Calculated properties

Within RPBE, a normally bonded Si-N pair near the polar-face 4H-SiC/nitrided SiO₂ interface (0.3 Å into the amorphous SiO2 from interface 1, the Si face, (0001), of 4H-SiC against nitrided SiO2, total charge 0, reaction: among the atoms of Si-N + HCl, a step that breaks Si-C and Cl-H and forms Si-Cl, Si-C and N-H) (remark: one path at one site in one model; not checked against measurements) is found to have an energy of the final state relative to the neutral site alone and HCl in the gas of 1.35 eV.